Mn2Fe3Nb(PO4)6 (R3, no. 146) | r2SCAN+U shifted to the HSE06 gap | ordinary-ray index of refraction at a wavelength of 589 nm 1.84 | n (E ∥ c, λ = 589 nm) 1.87